Simulation summary

(211) Zr$_{2}$ScSb surface [P4$_{2}$/mmc, tetragonal] | r2SCAN | vacuum work function 3.3 eV
orthorhombic HfCaO$_{3}$ | r2SCAN+rVV10 | volume 13 Å^3/atom
Ga$_{2}$MgSiN$_{4}$ [Pmn2$_{1}$, orthorhombic] | DD-r2SCANH with spin-orbit coupling | computed bandgap 5.2 eV
InAg$_{2}$Te$_{3}$ [Cc, monoclinic] | r2SCAN+rVV10 | volume 32 Å^3/atom